Calculations on macedonite (PbTiO3) (+0.8% (110) biaxial strain) with mBJ yield a hole mass (harmonic mean over directions) of 0.595 m_e. Calculations on HfSiCSn (space group Pmm2, no. 25) with MACE-MPA-0 (machine-learned potential) yield a lowest optical phonon at the zone centre (negative if imaginary) of 50.91 cm⁻¹.